{"formula": "an NbOI2-type monolayer of NbOI2", "case": "at +2% strain along the halogen-bridged axis with the other axis held, in a form with the cell's two metals shifted opposite ways, on the polar form's lattice", "xc": "r²SCAN", "remark": "not checked against measurements", "E_rel (reference: polar structure) [meV per 8-atom cell]": 4.97}
{"formula": "1L-TiOCl2 in the NbOI2-type phase", "case": "in a form with the cell's two metals shifted opposite ways, on the polar form's lattice", "xc": "LDA", "remark": "not checked against measurements", "E_rel (reference: polar structure) [meV per 8-atom cell]": 3.35}
{"formula": "2D NbOClI (NbOI2 prototype), Cl top / I bottom", "case": "undistorted form, lattice and atoms fully relaxed", "xc": "LDA", "remark": "not checked against measurements; it has no polar well", "E_rel (reference: polar structure) [meV per 8-atom cell]": -0.01}
{"formula": "an NbOI2-type monolayer of NbOBr2", "case": "at +2% strain along the halogen-bridged axis with the other axis held, in a form with the cell's two metals shifted opposite ways, on the polar form's lattice", "xc": "PBEsol", "remark": "not checked against measurements", "E_rel (reference: polar structure) [meV per 8-atom cell]": 4.37}
{"formula": "1L-HfOCl2 in the NbOI2-type phase", "case": "lowest form kept from a search in a 2×1 cell, on the polar form's lattice, space group Pmma", "xc": "r²SCAN+rVV10", "remark": "not checked against measurements; it has no polar well; only roughly relaxed, and may have returned to the polar or another known form", "E_rel (reference: polar structure) [meV per 8-atom cell]": -26.00, "magnitude of the electrostatic potential drop across it [V]": 0.00, "thickness between the outermost atomic planes [Å]": 3.47}